Simulation summary

Q: What does DFT (PBE) give for ferroelectric lithium metatantalate (R3c) (+2.4% biaxial strain in the (0001) plane)?
A: The lattice parameter a is 5.318 Å, the length of lattice vector c is 13.74 Å, the calculated density is 6.982 g/cm³, the average nearest-neighbour interatomic distance is 1.979 Å, the minimum distance from Li to its nearest neighbors is 2.151 Å and the longest Li–neighbour distance in the first coordination sphere is 2.329 Å.
Measurements on unstrained LiTaO3 (R3c) find a = 5.151, c = 13.773 Å (single crystal, 298 K, near-stoichiometric composition). Measurements on unstrained LiTaO3 (trigonal, R3c) find a density of 7.45 g/cm³ (single crystal, 298 K).